First-principles data

DFT (r2SCAN) gives Ni at the (20-21)[1-210] symmetric tilt grain boundary in hcp Ru (substituting for Ru 2.2 Å from the boundary plane, one solute atom per 0.72 nm²) (remark: this method missed its lab check) a ΔE$_{seg}$ (bulk Ru substitutional reference, negative = exothermic segregation) of -0.18 eV.